{"compound": "rocksalt PbSe", "space_group": "Fm-3m", "system": "selenium on the lead site", "method": "DFT-HSE06", "remark": "further charges may be stable", "trap level Et − Ev (0/2+) [eV]": 0.10, "trap depth Ec − Et (0/2+) [eV]": 0.62, "trap level Et − Ev (2−/0) [eV]": 0.13, "trap depth Ec − Et (2−/0) [eV]": 0.59}
{"compound": "In₂CrTe₄", "space_group": "P-3m1", "method": "r2SCAN+rVV10", "bulk/shear modulus ratio": 2.72}
{"compound": "NaAuPaTe3", "space_group": "P21/m", "method": "r2SCAN+rVV10 shifted to the HSE06 gap", "long-wavelength refractive index": 3.09, "RI at 589 nm": 3.58, "optical anisotropy Δn in the long-wavelength limit": 0.210, "birefringence (λ = 589 nm)": 0.185, "direct absorption edge (α = 1 μm⁻¹) [eV]": 0.93}
{"compound": "film of Ca (111) on tetragonal zirconia-structured ZrO₂ (001)", "method": "r2SCAN+rVV10", "remark": "this method failed its lab check", "adhesion work (no more than twice the surface energy of the metal) [J m-2]": 1.00}
{"compound": "CoTi₄S₈", "space_group": "C2/m", "system": "neutral titanium-site vacancy, site 4h at 0 0.26 0.5, Ti-rich", "method": "DFT-r2SCAN", "remark": "ends as Co on Ti's site, 4.5 Å from a vacancy of Co", "energy of formation [eV]": 4.27}
{"compound": "MnSiN2", "space_group": "Pna21", "system": "neutral Si vacancy, Si-rich", "method": "DFT-r2SCAN", "remark": "ends as Mn on Si's site, 4.2 Å from a vacancy of Mn", "energy of formation [eV]": 6.52}
{"compound": "ordered In₀.₅Ga₁.₅O₃", "space_group": "P-1", "system": "magnesium-on-indium substitution, in the growth that favours it most", "method": "r2SCAN with HSE06 band edges", "remark": "further charges may be stable", "formation energy for EF in the middle of the band gap [eV]": 1.31}
{"compound": "BaCa₂(CO₃)₂F₂", "space_group": "Cmcm", "system": "sulfur-on-fluorine substitution, in the growth that favours it most", "method": "r2SCAN with HSE06 band edges", "E_form at the VBM (q = +2) [eV]": -0.66, "E_form at the VBM (q = +1) [eV]": 0.21}
{"compound": "SrAuAl₄", "space_group": "Cmcm", "method": "DFT-r2SCAN", "main component Vzz of the EFG tensor at Au [×10²¹ V/m²]": -3.74, "asymmetry parameter of the electric field gradient at Au": 0.63}
{"compound": "BaLaAuTe₂Se", "space_group": "Cmcm", "system": "197Au Mössbauer effect", "method": "r2SCAN+rVV10", "Au quadrupole splitting [mm/s]": -0.95, "main component Vzz of the EFG tensor at Au [×10²¹ V/m²]": -8.68, "asymmetry parameter of the electric field gradient at Au": 0.41}
{"compound": "Bi2Te2Se on ZrNBr", "method": "r2SCAN+rVV10 with HSE06 band edges", "band offset CBM(Bi₂Te₂Se) − CBM(ZrNBr) [eV]": -0.645}
{"compound": "Cr2SeS2", "space_group": "Immm", "method": "r2SCAN shifted to the HSE06 gap", "direct contribution to the absorption coefficient at 589 nm [per μm]": 16}
{"compound": "MnN", "space_group": "P63/mmc", "method": "DFT-r2SCAN", "ΔE_hull [meV per atom]": 11, "cohesive energy Ec [eV/atom]": 4.59, "electronic DOS g(EF) [per eV per atom]": 0.26, "bare Sommerfeld coefficient [mJ/(mol K²)]": 1.22, "calculated density [g cm⁻³]": 5.34}
{"compound": "Ba₆PdAu₂", "space_group": "Pnnm", "system": "197Au Mössbauer effect", "method": "DFT-r2SCAN", "Au quadrupole splitting [mm/s]": 0.55, "main component Vzz of the EFG tensor at Au [×10²¹ V/m²]": 4.78, "asymmetry parameter of the electric field gradient at Au": 0.70}
{"compound": "ZnO", "space_group": "P6₃mc", "method": "r2SCAN with spin–orbit coupling", "remark": "The undoped crystal's own electrons and holes change the coefficient by 10 μV/K or more up to 10¹⁸ per cm³ at 900 K, and the second set's often at heavier doping and lower temperature too. Those values hang on the gap, and on giving electrons and holes the same relaxation time. r2SCAN usually makes a gap too narrow. HSE06 gives these bands a gap of 2.45 eV", "intrinsic carrier conc. (T = 600 K) [per cm³]": 6.2e+14}
{"compound": "Ag2CdSiSe2S2", "space_group": "C2", "method": "DFT-r2SCAN", "1D u_rms(Ag) at 298 K [Å]": 0.209, "1D u_rms(Cd) at 298 K [Å]": 0.150, "1D u_rms(Si) at 298 K [Å]": 0.105, "1D u_rms(Se) at 298 K [Å]": 0.139, "1D u_rms(S) at 298 K [Å]": 0.131}